crystal  space group  case  method  remark  result
amorphous InGaZnO₄ with 6.9 OH groups/nm²  -  surface Ga atom (bonded to 5 O; 1.4 Å below the adsorbate-free surface's top heavy atom) beside intact adsorbed Si2Cl6, at a coverage of 0.86/nm²  r²SCAN on r²SCAN+rVV10 geometries  one small patch, and a learned potential made the glass; the surface is metastable, as it has a lower form; at best metastable, as a reacted form is lower; a bond of the surface opens  Bader charge of Ga (ground state) 1.92 e; Bader charge of Ga (with the core hole, counting its charge) 2.32 e
wurtzite GaN  P63mc  P on N's site next to a vacancy of N, charge +3  r2SCAN  -  Bader charge of Ga (one atom 1.6 Å from the defect's centre) 1.26 e; Bader charge of Ga (one atom 2.4 Å from the defect's centre) 1.48 e; Bader charge of Ga (mean over 2 atoms 2.8 Å from the defect's centre) 1.50 e; Bader charge of N (one atom 2.9 Å from the defect's centre) -1.58 e; Bader charge of Ga (mean over 2 atoms 3.4 Å from the defect's centre) 1.46 e; Bader charge of N (mean over 2 atoms 3.5 Å from the defect's centre) -1.58 e
beta-Ga2O3  C2/m  interstitial H next to interstitial O, charge +1, on the O site with 3 Ga at 1.84 to 1.94 Å, atom: Ga with 4 O at 1.81 to 1.95 Å, 2.2 Å from the defect  r2SCAN  -  Bader charge of Ga (ground state) 1.92 e; change in the Bader charge of Ga (from the perfect crystal) 0.01 e